r2SCAN on PBEsol geometries predicts that randomly placed Hf atoms on Al sites in Al in Fm-3m (12.0 per 100 lattice sites) has a DOS at EF of 0.43 states/(eV atom).
LDA on PBEsol geometries gives atomic site-swapping disorder in ScAl₂ in Fd3̄m (long-range order parameter 0.01, where 1 is ordered and 0 random) (remark: the lattice partly rebuilt itself on relaxing; a cell changed shape, which a film might not allow) a DOS at EF of 0.67 states/(eV atom) and a ΔE per atom with respect to the ideal crystal of 0.252 eV per atom.